Crystal; Symmetry; Case; Functional; Formation energy [eV per atom]
ScTaMo2; P2/m; -; PET-OMAD-S (machine-learned potential); 0.09
Re2WTaTe8; Pm; -; optB88-vdW; -0.05
InGaAl2O6; R32; R32 configuration, 100% heteroatomic pairs; SevenNet-0 (machine-learned potential); -2.30
Cr6RuRhN2; P4/mmm; -; DFT (PBE); -0.21